Simulation summary

We ran HSE06 + spin-orbit coupling on the GaN–In0.1875Al0.375Ga0.4375N heterointerface, coherently strained to (10−10)-oriented GaN (remark: this method failed a lab check: barrier for holes) and found that its hole barrier from GaN into In0.1875Al0.375Ga0.4375N is 0.0996 eV.
When the β-Ga1.5Al0.5O3–β-Al1.25In0.5Ga0.25O3 heterointerface, coherently strained to (010)-oriented β-Al1.25In0.5Ga0.25O3 is calculated with a dielectric-dependent hybrid + spin-orbit coupling (remark: this method failed a lab check: barrier for holes), the hole barrier from β-Ga1.5Al0.5O3 into β-Al1.25In0.5Ga0.25O3 is 0.232 eV.
We ran HSE06 + spin-orbit coupling on the ZnO–Mg0.0625Cd0.25Zn0.6875O heterointerface, coherently strained to (10−10)-oriented ZnO (remark: this method failed a lab check: barrier for holes) and found that its hole barrier from ZnO into Mg0.0625Cd0.25Zn0.6875O is -0.0615 eV.
When the β-In0.25Al0.75GaO3–β-Ga2O3 heterointerface, coherently strained to (001)-oriented β-Al0.25In0.25Ga1.5O3 is calculated with a dielectric-dependent hybrid + spin-orbit coupling (remark: this method failed a lab check: barrier for holes), the hole barrier from β-In0.25Al0.75GaO3 into β-Ga2O3 is -0.0301 eV.
We ran HSE06 + spin-orbit coupling on the Ga0.1875Al0.8125As–ZnSe0.6875S0.3125 heterointerface, coherently strained to (110)-oriented Ge and found that its hole barrier from Ga0.1875Al0.8125As into ZnSe0.6875S0.3125 is 0.732 eV, its calculated energy gap of Ga0.1875Al0.8125As is 1.96 eV and its calculated energy gap of ZnSe0.6875S0.3125 is 2.38 eV.
We ran a dielectric-dependent hybrid + spin-orbit coupling on the CaTiO3–CaTi0.5Hf0.5O3 heterointerface, coherently strained to (001)-oriented LaGaO3 and found that its hole barrier from CaTiO3 into CaTi0.5Hf0.5O3 is 0.334 eV, its calculated energy gap of CaTiO3 is 3.85 eV and its calculated energy gap of CaTi0.5Hf0.5O3 is 4.92 eV.
When the β-Ga1.75In0.25O3–β-Al0.75In0.5Ga0.75O3 heterointerface, coherently strained to (−201)-oriented β-Al0.75In0.5Ga0.75O3 is calculated with a dielectric-dependent hybrid + spin-orbit coupling (remark: this method failed a lab check: barrier for holes), the hole barrier from β-Ga1.75In0.25O3 into β-Al0.75In0.5Ga0.75O3 is -0.112 eV.
When the GaAs–Cd0.1875Zn0.8125Se heterointerface, coherently strained to (110)-oriented Ge is calculated with HSE06 + spin-orbit coupling, the hole barrier from GaAs into Cd0.1875Zn0.8125Se is 0.845 eV, the calculated energy gap of GaAs is 1.31 eV and the calculated energy gap of Cd0.1875Zn0.8125Se is 2.07 eV.